* ordered Rb3OCl0.5Br0.5 (space group Cmmm): MACE-MPA-0 (machine-learned potential) ΔE_f -1.39 eV per atom
* C12H4Sb2Se2 (space group P-1): r2SCAN+D3(BJ) DOS within ~0.4 eV of E_F 0.111 states/eV per atom
* Sc3SiS2 (space group Immm), -0.5% biaxial strain in the (001) plane: PET-OMat-S (machine-learned potential) atomic volume 18.6 Å^3/atom
* MgGeO3 (space group P21/m), +3% uniaxial strain along [010], other dimensions held: r2SCAN+D3(BJ) electron effective mass 0.38 m_0
* SrLiSn (space group P-6m2): HSE06 DOS within ~0.2 eV of E_F 0.196 states/eV per atom
* NaLiPb2S3 (space group Cm): WC (remark: doubtful) hole effective mass (harmonic mean over directions) 1.506 m_0
* Ca2RuAu3O6 (space group C2/m): PBEsol DOS within ~0.4 eV of E_F 0.413 states/eV per atom, spin polarization ratio near the Fermi energy 12.28 %, highest spin magnetic moment among all atomic sites 1.122 Bohr magnetons
* Sr2MgPd4Sb3 (space group P-4m2), +1.2% biaxial strain in the (100) plane: LDA DOS within ~0.2 eV of E_F 0.428 states/eV per atom